{"formula": "CuHg2GaTe3S", "sg": "Cm", "case": "+2.4% biaxial strain in the (001) plane", "xc": "DFT (r2SCAN)", "remark": "doubtful: the gap is so narrow that the bands may be crossed or inverted", "computed smallest direct gap [eV]": 0.092}
{"formula": "CdMg2SeTe2", "sg": "C222", "xc": "DFT (PBEsol)", "volume [Å³/atom]": 27.6}